Simulation summary

Formula  Symmetry  Case  Theory  Remark  Result
Al3NO7  R3m  -  HSE06  -  theoretical Eg 4.43 eV
NbW2CrN2  P4mm  -  OFR2  -  electronic DOS in a window of about ±0.2 eV centered on the Fermi energy 0.335 states/eV per atom
Pd4Co4Mn  I4/mmm, tetragonal  -  r²SCAN  -  volume per atom 13.3 A^3/atom
ordered Ge0.75Si0.25C  P-6m2, hexagonal  under uniaxial strain of +2% in the [11-20] direction  GLLB-SC  -  conduction-band effective mass 0.46 mₑ
In3Ni2Mn  P4/mmm, tetragonal  -  r²SCAN  -  c33 120.3 GPa; c44 61.48 GPa; maximum spin magnetic moment on a single atom 3.834 μB; νH 0.326; aggregate compressional wave velocity VP 4.232 km s⁻¹; vt (polycrystal) 2.152 km s⁻¹
Al2Li5Ca2  P4/mmm, tetragonal  -  PET-OMAD-S (machine-learned potential)  -  c44 9.77 GPa; νH 0.311; aggregate compressional wave velocity VP 5.132 km s⁻¹; vt (polycrystal) 2.688 km s⁻¹; θD^el 316.4 K
C8H6Se2  P21/c, monoclinic  at a pressure of 1 GPa  rVV10  -  hole conductivity effective mass (directional harmonic mean) 1.984 mₑ
MoAu5  Cmmm  -  HSE06  not the ground state  total magnetic moment per atom 0.61 μB per atom
Ba2InNbO6  Fm-3m  -  PBEsol  -  volume per atom 14.1 A^3/atom
C6H2B2Cl2Se4  P-1, triclinic  -  r²SCAN+D3(BJ)  -  formation energy from the elements -0.14 eV atom⁻¹
Sc2LuLa3O9  P3m1, trigonal  -  SevenNet-0 (machine-learned potential)  -  formation energy from the elements -3.40 eV atom⁻¹
CaIn2SiO6  Cc  at 4 GPa  r²SCAN  doubtful  hole conductivity effective mass (directional harmonic mean) 2.259 mₑ